Calculated properties

ReO3-type aluminum fluoride, under biaxial strain of +1.5% in the (111) plane
functional: MACE-MPA-0 (machine-learned potential)
E$_{strain}$: 3.545 meV atom⁻¹
average in-plane stress (tensile positive): 3.087 GPa